Computed values

NbTiN2 (space group R-3m) by DFT (r2SCAN) -> formation energy from the elements -1.54 eV atom⁻¹
Ga4Nb5 (space group P63/mcm) by DFT (r2SCAN) -> formation energy from the elements -0.42 eV atom⁻¹
Re2TaCuS4 (space group P-1) by DFT (r2SCAN) -> formation energy from the elements -0.67 eV atom⁻¹
BaRaH4 (space group Pmc21) by DFT (r2SCAN) -> formation energy from the elements -0.58 eV atom⁻¹
cubic Na3SbSe4 (space group I-43m) by r2SCAN+rVV10 -> formation energy from the elements -0.88 eV atom⁻¹
ZrNa2I6 (space group R-3) by r2SCAN+rVV10 -> formation energy from the elements -1.25 eV atom⁻¹
Al7Cu3Ni (space group R3m) by DFT (r2SCAN) -> formation energy from the elements -0.32 eV atom⁻¹
NaCl-type SnSe by r2SCAN+rVV10 -> formation energy from the elements -0.44 eV atom⁻¹; vs measured: SnSe (SOL-B): formation enthalpy = -22.6 kcal/mol (298 K)
Th2NiN3 (space group Immm) by DFT (r2SCAN) -> formation energy from the elements -1.44 eV atom⁻¹
Bi2Rh2Nb3 (space group P4/mmm) by r2SCAN+rVV10 -> formation energy from the elements -0.11 eV atom⁻¹
RuAcGe (space group P4/nmm) by DFT (r2SCAN) -> formation energy from the elements -0.66 eV atom⁻¹
Sn2Cs2S3 (space group I213) by r2SCAN+rVV10 -> formation energy from the elements -0.92 eV atom⁻¹